First-principles data

Q: What does LDA give for trigonal AuInSb2 (space group P3m1)?
A: The near-Fermi-level density of states (DOS, window half-width ≈ 0.2 eV) is 0.582 states/eV per atom and the ⟨v_F⟩ is 5.965 10⁵ m/s.

Task: estimate the LDA result for Co2Pt3Ni (space group C2/m).
Answer: near-Fermi-level density of states (DOS, window half-width ≈ 0.2 eV) 1.136 states/eV per atom, degree of spin polarisation around E_F -59.55 % and highest spin magnetic moment among all atomic sites 1.835 μ_B

Task: estimate the LDA result for MnCoPtPd (space group Pmmm) (on the lattice of MnCoPtNi).
Answer: near-Fermi-level density of states (DOS, window half-width ≈ 0.2 eV) 1.197 states/eV per atom, ⟨v_F⟩ 2.770 10⁵ m/s, degree of spin polarisation around E_F 22.94 % and highest spin magnetic moment among all atomic sites 3.086 μ_B

Task: estimate the r²SCAN+rVV10 result for tetragonal Co2CuTa (space group P4/mmm) (using the TiTaCo2 cell parameters).
Answer: near-Fermi-level density of states (DOS, window half-width ≈ 0.2 eV) 0.799 states/eV per atom, ⟨v_F⟩ 3.506 10⁵ m/s, degree of spin polarisation around E_F -20.53 % and highest spin magnetic moment among all atomic sites 1.482 μ_B

Q: What does PBE give for tetragonal CoGa5Ti (space group P4/mmm) ([001] axis strained uniaxially by -2%)?
A: The near-Fermi-level density of states (DOS, window half-width ≈ 0.2 eV) is 0.439 states/eV per atom, the total energy per atom referenced to zero strain is 3.087 meV per atom and the uniaxial stress σ (positive in tension) is -2.819 GPa.

Task: estimate the r2SCAN result for AgAl (space group Pm) (+3% biaxial strain in the (001) plane, other dimensions held).
Answer: near-Fermi-level density of states (DOS, window half-width ≈ 0.2 eV) 0.279 states/eV per atom, total energy per atom referenced to zero strain 19.84 meV per atom and average in-plane stress (σ_xx + σ_yy)/2 (tensile > 0) 5.972 GPa

Q: What does PBE give for hexagonal Sc6Te2V (space group P-62m)?
A: The near-Fermi-level density of states (DOS, window half-width ≈ 0.2 eV) is 0.727 states/eV per atom.

Task: estimate the LDA result for CSn5 (space group Imm2) (at 2 GPa).
Answer: near-Fermi-level density of states (DOS, window half-width ≈ 0.2 eV) 0.115 states/eV per atom